Computed values

When the (11-20) facet of InGa2AlSb4 [R3m] (4.4 Å thin film) is calculated with DFT (PBE), the computed E_g (direct) is 1.373 eV.
We ran DFT (PBEsol) on the (0 0 1) facet of SnGeO4 [P-421m] (6.1 Å thin film) and found that its computed E_g (direct) is 1.391 eV.